Simulation summary

r2SCAN+rVV10 gives a C atom (in C2H5Zn; bonded to 2 H, C and Zn) of the adsorbed product of the step ZnEt2 → ZnEt* + Et* on half-monolayer (2×1) phase of O in triply coordinated sites on W(110) (at a coverage of 0.88/nm²) (remark: the product may have lower forms) a C–H bond length of 1.09 Å, a carbon–carbon bond length of 1.53 Å, a C–Zn bond length of 1.95 Å and a z − z(top heavy atom of the adsorbate-free surface) of 3.0 Å. r2SCAN+rVV10 gives a C atom (in C4H10N; bonded to 3 H and C; C-C 1.52 Å) of reacted Hf(NEt2)4 (split into C12H30HfN3 (on O) and C4H10N (on Mo)) on half-monolayer (2×1) phase of O in triply coordinated sites on Mo(110) (at a coverage of 0.55/nm²) (remark: other products may be lower) a C–H bond length of 1.09 Å and a z − z(top heavy atom of the adsorbate-free surface) of 2.4 Å. r2SCAN+rVV10 predicts that a C atom (in CH3Al; bonded to 3 H and Al) of reacted AlMeCl2 (split into CH3Al (on Co) and 2 × Cl (on Co)) on bare Co(0001) (coverage 1.19 per nm²) (remark: other products may be lower) has a C–H bond length of 1.09 Å, a C–Al bond length of 1.94 Å and a z − z(top heavy atom of the adsorbate-free surface) of 3.9 Å. r2SCAN+rVV10 gives a C atom (in C12H33HfN4; bonded to 3 H and C; one of 4 alike) of reacted Hf(NEtMe)4 (turned into C12H33HfN4 (with H from the slab, on Hf and O)) on hydroxylated (1̄11) surface of monoclinic HfO₂ (2.3 terminal OH/nm², 2.3 bridging OH/nm², 2.3 H₂O/nm²) (at a coverage of 0.76/nm²) (remark: other products may be lower) a C–H bond length of 1.09 Å, a carbon–carbon bond length of 1.52 Å and a z − z(top heavy atom of the adsorbate-free surface) of 4.8 Å. r2SCAN+rVV10 gives a C atom (in C2H2; bonded to H and C, and to Si of the surface) of reacted C2H2 (turned into C2H2Cl (with Cl from the slab, on Si)) on Si(100)-(2×1), with one Cl on each dimer atom (coverage 0.85 per nm²) (remark: other products may be lower) a C–H bond length of 1.09 Å, a carbon–carbon bond length of 1.33 Å, a length of the C-Si bond to the substrate of 1.85 Å and a z − z(top heavy atom of the adsorbate-free surface) of -0.1 Å. r2SCAN+rVV10 gives a C atom (in CHO2; bonded to H and 2 O) of the adsorbed product of the step OH* + HCOOH → O2CH* + H2O on hydroxylated anatase TiO2(001), with 4.7 terminal OH per nm² (coverage 0.78 per nm²) (remark: the real surface's full reconstruction is left out; the product may have lower forms) a C–H bond length of 1.10 Å, a C–O bond length of 1.26 Å and a z − z(top heavy atom of the adsorbate-free surface) of 0.9 Å. r2SCAN+rVV10 predicts that a C atom (in C12H28HfO4; bonded to H, O and 2 C; C-O 1.41 Å, C-C 1.52 Å; one of 3 alike) of reacted Hf(OiPr)4 (split into C9H21HfO3 (on O) and C3H7O (on Si)) on OH-terminated amorphous SiO₂ (4.1 OH nm⁻²) (at a coverage of 0.34/nm²) (remark: one small patch, and a learned potential made the glass; the surface is metastable, as it has a lower form; other products may be lower) has a C–H bond length of 1.10 Å and a z − z(top heavy atom of the adsorbate-free surface) of 3.4 Å. r2SCAN+rVV10 predicts that a C atom (in C2H5; bonded to 3 H and C; one of 3 alike) of reacted AlEt3 (split into Al (on N) and 3 × C2H5 (on Si)) on bare β-Si3N4(0001) (coverage 0.67 per nm²) (remark: the surface is metastable, as it has a lower form; other products may be lower) has a C–H bond length of 1.09 Å, a carbon–carbon bond length of 1.53 Å and a z − z(top heavy atom of the adsorbate-free surface) of 2.0 Å.